First-principles data

| Compound | Symmetry | Case | Functional | Result |
|---|---|---|---|---|
| rhombohedral bismuth gallium oxide (BiGaO3) | R3m, #160 | - | r2SCAN | shallow-acceptor binding energy (hydrogenic effective-mass model) 69.2 meV; hydrogenic acceptor radius 4.5 Å; hydrogenic donor binding energy 12.5 meV; donor Bohr radius 23.9 Å; static dielectric constant for point-charge screening 24.2 |
| inverse spinel dizinc stannate | Imma, #74 | neutral Zn vacancy defect (VZn), zinc-rich environment | r2SCAN | energy of formation 5.7 eV |